DFT results

1. Li3VS3Te [R3m, no. 160]: PBEsol elastic Debye temperature 161.6 K
2. Mg2SnTe4 (magnesium tin telluride) [I-42m, no. 121]: PBEsol elastic Debye temperature 143.7 K
3. Lu-Zn-Ga compound Lu9ZnGa2 [Cmmm, no. 65]: r2SCAN elastic Debye temperature 224.2 K
4. BaTaP2 (barium tantalum phosphide) [R-3m, no. 166]: r2SCAN elastic Debye temperature 326.5 K
5. AsP [C2/m]: PBEsol elastic Debye temperature 391.4 K
6. V2Au [C2/m]: PBEsol elastic Debye temperature 320.3 K
7. KSbF6 [R-3, no. 148]: HSE06 elastic Debye temperature 153.4 K
8. InAl4P4Sb [Imm2]: SevenNet-l3i5 (machine-learned potential) elastic Debye temperature 363.7 K